{"formula": "AlCaBa2", "sg": "P4mm", "xc": "vdW-DF-C09", "density of states within about 0.2 eV of the Fermi level [states/eV per atom]": 1.125, "mean Fermi velocity [10⁵ m/s]": 2.960}
{"formula": "AuTa2Zr2", "sg": "I4/mmm", "xc": "DFT-HSE06", "density of states within about 0.2 eV of the Fermi level [states/eV per atom]": 0.706}